| compound | space group | functional | remark | result | lab value |
|---|---|---|---|---|---|
| triclinic MoZnO4 | - | DFT-r2SCAN | - | highest phonon frequency 1004 cm-1; highest longitudinal phonon frequency at gamma 1004 cm-1; mean phonon frequency 369 cm-1; Debye temperature of the mean phonon frequency 707 K; widest phonon gap 250 cm-1; zero point energy 68.6 meV/atom | - |
| MoTeO6 | R-3 | DFT-r2SCAN | - | highest phonon frequency 942 cm-1; mean phonon frequency 402 cm-1; Debye temperature of the mean phonon frequency 771 K; widest phonon gap 142 cm-1; zero point energy 74.8 meV/atom; isochoric specific heat at 298 K 0.454 J/(g K) | - |
| C15 TiCo2 | Fd-3m | DFT-r2SCAN | - | highest phonon frequency 373 cm-1; mean phonon frequency 201 cm-1; Debye temperature of the mean phonon frequency 385 K; widest phonon gap 0 cm-1; zero point energy 37.3 meV/atom; isochoric specific heat at 298 K 0.414 J/(g K) | - |
| ZrHfON2 | I4mm, no. 107 | DFT-r2SCAN | - | highest phonon frequency 943 cm-1; highest longitudinal phonon frequency at gamma 943 cm-1; mean phonon frequency 373 cm-1; Debye temperature of the mean phonon frequency 715 K; widest phonon gap 0 cm-1; zero point energy 69.3 meV/atom | - |
| MgAg2SrF6 | P21/c, no. 14 | DFT-r2SCAN | - | highest phonon frequency 511 cm-1; highest longitudinal phonon frequency at gamma 511 cm-1 | - |
| Bi3SbS6 | P21/m, no. 11 | r2SCAN+rVV10 | - | highest phonon frequency 312 cm-1; highest longitudinal phonon frequency at gamma 312 cm-1; mean phonon frequency 153 cm-1; Debye temperature of the mean phonon frequency 294 K; widest phonon gap 0 cm-1; zero point energy 28.5 meV/atom | - |
| Cr4MgSe8 | F-43m, no. 216 | DFT-r2SCAN | may be too low, without LO-TO splitting | highest phonon frequency 319 cm-1 | - |
| Pt3Mg2O8 | C2/m, no. 12 | DFT-r2SCAN | - | highest phonon frequency 722 cm-1; highest longitudinal phonon frequency at gamma 721 cm-1; mean phonon frequency 402 cm-1; Debye temperature of the mean phonon frequency 770 K; widest phonon gap 8 cm-1; zero point energy 74.7 meV/atom | - |
| ZnLa3O6 | Cmc21, no. 36 | DFT-r2SCAN | has imaginary modes; may be too low, without LO-TO splitting | highest phonon frequency 551 cm-1 | - |
| Pb2Se5 | P1, no. 1 | r2SCAN+rVV10 | - | highest phonon frequency 262 cm-1; highest longitudinal phonon frequency at gamma 251 cm-1; mean phonon frequency 100 cm-1; Debye temperature of the mean phonon frequency 192 K; widest phonon gap 47 cm-1; zero point energy 18.6 meV/atom | - |
| 6H-CdI2 | P-3m1, no. 164 | r2SCAN+rVV10 | - | highest phonon frequency 150 cm-1; mean phonon frequency 80 cm-1; Debye temperature of the mean phonon frequency 153 K; widest phonon gap 0 cm-1; zero point energy 14.8 meV/atom; isochoric specific heat at 298 K 0.201 J/(g K) | CdI2 (CdI2 type, P-3m1): Debye temperature = 123.7 K (298 K, from elastic constants, Hill average from single-crystal constants, Brillouin scattering) |
| NaScAs2O7 | C2 | DFT-r2SCAN | - | highest phonon frequency 975 cm-1; highest longitudinal phonon frequency at gamma 974 cm-1; mean phonon frequency 396 cm-1; Debye temperature of the mean phonon frequency 759 K; widest phonon gap 216 cm-1; zero point energy 73.6 meV/atom | - |
| Ti2ZrPb3O9 | Cm, no. 8 | DFT-r2SCAN | - | highest phonon frequency 823 cm-1; highest longitudinal phonon frequency at gamma 821 cm-1; mean phonon frequency 297 cm-1; Debye temperature of the mean phonon frequency 569 K; widest phonon gap 22 cm-1; zero point energy 55.2 meV/atom | - |
| GaSrTeO5 | C2/c, no. 15 | DFT-r2SCAN | has imaginary modes; may be too low, without LO-TO splitting | highest phonon frequency 703 cm-1 | - |
| Ba2Cu7(AsO4)6 | P-1 | DFT-r2SCAN | - | highest phonon frequency 900 cm-1; highest longitudinal phonon frequency at gamma 898 cm-1; mean phonon frequency 371 cm-1; Debye temperature of the mean phonon frequency 712 K; widest phonon gap 138 cm-1; zero point energy 69.0 meV/atom | - |
| AlAgGeTe4 | I-4, no. 82 | r2SCAN+rVV10 | - | highest phonon frequency 327 cm-1; highest longitudinal phonon frequency at gamma 324 cm-1; mean phonon frequency 136 cm-1; Debye temperature of the mean phonon frequency 260 K; widest phonon gap 71 cm-1; zero point energy 25.2 meV/atom | - |